Computed values

Zr4RuN2 in #63 | r2SCAN meta-GGA | Zr 4d orbital occupancy per atom 2.7 | E_F-referenced center of mass of the occupied Zr 4d partial DOS -2.60 eV | Ru 4d orbital occupancy per atom 7.3 | E_F-referenced center of mass of the occupied Ru 4d partial DOS -2.52 eV | N 2p orbital occupancy per atom 4.1 | E_F-referenced center of mass of the occupied N 2p partial DOS -4.74 eV
TaIrGa in #187 | r2SCAN meta-GGA | Ga 4p orbital occupancy per atom 2.4 | E_F-referenced center of mass of the occupied Ga 4p partial DOS -4.00 eV
BaReF8 in P4/nmm | r2SCAN meta-GGA | Ba 5p orbital occupancy per atom 6.0 | VBM-referenced center of mass of the occupied Ba 5p partial DOS -10.87 eV | Re 5d orbital occupancy per atom 3.6 | VBM-referenced center of mass of the occupied Re 5d partial DOS -6.17 eV | F 2p orbital occupancy per atom 5.5 | VBM-referenced center of mass of the occupied F 2p partial DOS -4.11 eV
LiLa4CuO8 in #65 | r2SCAN meta-GGA | O 2p orbital occupancy per atom 4.9 | VBM-referenced center of mass of the occupied O 2p partial DOS -2.19 eV